Computed values

| formula | symmetry | system | functional | remark | result | experiment |
|---|---|---|---|---|---|---|
| Mg6BiSbN | F-43m | - | DFT-LDA | - | DOS near E_F (about ±0.2 eV) 0.400 states/eV per atom | - |
| Pb4Ge3Sn | Cmm2 | +2% biaxial strain parallel to (100) | r2SCAN meta-GGA | - | DOS near E_F (about ±0.2 eV) 0.288 states/eV per atom; average in-plane stress (tensile positive) 0.944 GPa | - |
| Ta4MgC2As | P-6m2 | - | WC | - | DOS near E_F (about ±0.2 eV) 0.369 states/eV per atom | - |
| Sr2ZrPt3Sb4 | P-4m2 | - | HSE12s+SOC | - | DOS near E_F (about ±0.2 eV) 0.357 states/eV per atom | - |
| Cu2Al3 | P-3m1 | uniaxial strain ε = +0.8% along [1-100] | SCAN | - | DOS near E_F (about ±0.2 eV) 0.240 states/eV per atom | - |
| Ta3RhFe2Al3 | P-62m | using the Hf3RhFe2Al3 cell parameters | optB86b-vdW | - | DOS near E_F (about ±0.2 eV) 0.576 states/eV per atom; spin polarization ratio near the Fermi energy 9.77 %; highest spin magnetic moment among all atomic sites 0.467 Bohr magnetons | - |
| ZrV2S4 | Cm | - | DFT (PBEsol) | - | DOS near E_F (about ±0.2 eV) 0.456 states/eV per atom; spin polarization ratio near the Fermi energy 11.49 %; highest spin magnetic moment among all atomic sites 1.594 Bohr magnetons | - |
| Hf3ZrCu4 | P4/mmm | - | r2SCAN meta-GGA | - | DOS near E_F (about ±0.2 eV) 0.655 states/eV per atom; spin polarization ratio near the Fermi energy 22.55 % | - |
| CaPdAuGa2 | I-4m2 | 2.5 GPa | SCAN | - | DOS near E_F (about ±0.2 eV) 0.421 states/eV per atom | - |
| rock-salt ZnS | Fm-3m | started as R-3m | DFT-LDA | - | DOS near E_F (about ±0.2 eV) 0.255 states/eV per atom; mean Fermi velocity ⟨v_F⟩ 3.924 10⁵ m/s; total energy per atom referenced to the wurtzite (B4) structure 276.8 meV atom⁻¹ | - |
| CdAl2HfO6 | P-6m2 | - | DFT-LDA | - | DOS near E_F (about ±0.2 eV) 0.096 states/eV per atom | - |
| half-Heusler NiMnSb | - | - | WC | - | DOS near E_F (about ±0.2 eV) 0.246 states/eV per atom; mean Fermi velocity ⟨v_F⟩ 8.109 10⁵ m/s; spin polarization ratio near the Fermi energy 94.54 %; highest spin magnetic moment among all atomic sites 3.574 Bohr magnetons | ordered moment 3.85 μB (half-Heusler, for Mn, spin moment only, XMCD sum rules) |
| AlBPSb | Pm | - | DFT (PBEsol) | - | DOS near E_F (about ±0.2 eV) 0.136 states/eV per atom | - |
| Ta2Mn3Al | Cmmm | - | SCAN+rVV10 | - | DOS near E_F (about ±0.2 eV) 0.461 states/eV per atom; spin polarization ratio near the Fermi energy -81.29 %; highest spin magnetic moment among all atomic sites 1.037 Bohr magnetons | - |
| RuNb3C2N2 | P3m1 | using the TaNb3C2N2 cell parameters | r2SCAN meta-GGA | - | DOS near E_F (about ±0.2 eV) 0.443 states/eV per atom | - |
| CoNiSn | F-43m | - | WC | not the ground state | DOS near E_F (about ±0.2 eV) 1.875 states/eV per atom; mean Fermi velocity ⟨v_F⟩ 1.717 10⁵ m/s; spin polarization ratio near the Fermi energy -71.07 %; highest spin magnetic moment among all atomic sites 1.322 Bohr magnetons | - |